According to rev-vdW-DF2, the band of the O-H stretch of OH bonded to Si (one mode per cell) at the reacting site after the step O-Ru(C5H5)* + H2O → O-Ru(OH)* + CpH (earlier: RuCp2 binds at O-H and loses Cp as CpH) on α-cristobalite SiO₂(101) with a single-silanol density of 4.9 nm⁻² (1.6 nm² surface cell) (remark: not checked against measurements; the product may have lower forms) has an infrared intensity per cell for polarization perpendicular to the surface of 14 km/mol.